DFT results

At the PBE level, LuNi$_6$Zn$_6$ (P6/mmm, no. 191) shows a magnetization M of 0.0 Bohr magnetons per atom.